First-principles data

| crystal | symmetry | case | theory | remark | result |
|---|---|---|---|---|---|
| AlTa₂C MAX phase | No. 194 | - | r²SCAN | not checked against measurements | share of the Fermi surface area (open sheets) 100 % |
| C54 TiSi₂ | - | a < b < c | r²SCAN | not checked against measurements | share of the Fermi surface area (open sheets) 41 %; share of the Fermi surface area (closed electron pockets) 35 %; share of the Fermi surface area (closed hole pockets) 23 % |
| beta-AlNi | - | - | r²SCAN | not checked against measurements | share of the Fermi surface area (open sheets) 91 %; share of the Fermi surface area (closed hole pockets) 10 % |
| hexagonal ReB₂ | No. 194 | - | r²SCAN | not checked against measurements | share of the Fermi surface area (open sheets) 93 %; share of the Fermi surface area (closed hole pockets) 7 % |
| trigonal Al₃Cu₂ | No. 164 | - | r²SCAN | not checked against measurements | share of the Fermi surface area (open sheets) 79 %; share of the Fermi surface area (closed hole pockets) 20 % |
| HfRh3 | Pm-3m | - | r²SCAN | not checked against measurements | share of the Fermi surface area (closed hole pockets) 80 %; share of the Fermi surface area (closed electron pockets) 20 % |
| β-brass (CuZn) | Pm-3m | - | r²SCAN | not checked against measurements | share of the Fermi surface area (open sheets) 85 %; share of the Fermi surface area (closed hole pockets) 15 % |
| beta1-ZnNi | No. 123 | - | r²SCAN | not checked against measurements | share of the Fermi surface area (open sheets) 52 %; share of the Fermi surface area (closed hole pockets) 46 %; share of the Fermi surface area (closed electron pockets) 2 % |
| orthorhombic Ni₂Si | - | - | r²SCAN | not checked against measurements | share of the Fermi surface area (open sheets) 99 %; share of the Fermi surface area (closed hole pockets) 1 % |
| hexagonal Rh₃Nb | No. 194 | - | r²SCAN | not checked against measurements | share of the Fermi surface area (open sheets) 79 %; share of the Fermi surface area (closed hole pockets) 15 %; share of the Fermi surface area (closed electron pockets) 5 % |
| tetragonal Cu₂CaGe₂ | No. 139 | - | r²SCAN | not checked against measurements | share of the Fermi surface area (open sheets) 87 %; share of the Fermi surface area (closed hole pockets) 13 % |
| orthorhombic CoW₂B₂ | No. 71 | - | r²SCAN | not checked against measurements | share of the Fermi surface area (open sheets) 90 %; share of the Fermi surface area (closed hole pockets) 10 % |